DFT results

r²SCAN+rVV10 run on fcc Cu(111) deposited on tetragonal MgF2(110) (remark: this method failed a lab check: work of separation) finished: interfacial work of separation = 0.558 J/m^2
r²SCAN+rVV10 with HSE06 band edges run on Cr(110)/anatase-structured TiO2(101) finished: Schottky barrier height for electrons = 0.0760 eV
DFT (LDA) run on TmNi2RuBe2 in Cmmm, (1 5 0) face, non-spin-polarized finished: E_vac − EF = 4.16 eV
r²SCAN+rVV10 run on cubic BP(111)B deposited on SiC(111)A [F-43m], lattice match 4 finished: interfacial work of separation = 6.22 J/m^2, closest atomic contact across the interface = 1.76 angstrom, interfacial dipole shift = 1.37 eV
r²SCAN+rVV10 with HSE06 band edges run on Fm-3m RbCl(100) on Pbcn AlTaO4(010) finished: band offset VBM(RbCl) − VBM(AlTaO4) = -1.26 eV, band offset CBM(RbCl) − CBM(AlTaO4) = 0.0525 eV
a dielectric-dependent hybrid+SOC run on β-Ga1.75Al0.25O3/β-Ga0.5Al1.5O3, pseudomorphic on β-Ga1.75Al0.25O3(010) (remark: this method failed a lab check: barrier for holes) finished: band offset VBM(β-Ga1.75Al0.25O3) − VBM(β-Ga0.5Al1.5O3) = 0.178 eV
r²SCAN+rVV10 run on tetragonal MgF2(101) deposited on trigonal SrSb2O6(10-11), lattice match 2 finished: interfacial work of separation = 0.869 J/m^2, closest atomic contact across the interface = 2.03 angstrom, interfacial dipole shift = 0.368 eV
r²SCAN+rVV10 with HSE06 band edges run on cubic TiC(100) deposited on hexagonal AlN(10-10) (remark: this method failed a lab check: a barrier's change between two metals on one substrate) finished: Schottky barrier height for electrons = 2.70 eV, Schottky barrier height for holes = 2.94 eV
DFT (r2SCAN) run on Zr on amorphous SiO2 (remark: a learned potential made the glass) finished: WF_eff = 3.69 eV, electrode work function (WF) after interface cleavage = 3.43 eV, rigid work of separation = 2.97 J/m^2
r²SCAN+rVV10 with HSE06 band edges run on orthorhombic RuP2(101) deposited on orthorhombic OsP2(101) finished: band offset VBM(RuP2) − VBM(OsP2) = 0.0841 eV, band offset CBM(RuP2) − CBM(OsP2) = -0.247 eV
DFT (r2SCAN) run on RaLaFe2O5 in P4/mmm finished: theoretical bandgap energy = 0.57 eV
r²SCAN+rVV10 with HSE06 band edges run on hexagonal AlN(11-20) deposited on orthorhombic MgSiN2(010) finished: band offset VBM(AlN) − VBM(MgSiN2) = 0.164 eV, band offset CBM(AlN) − CBM(MgSiN2) = 0.220 eV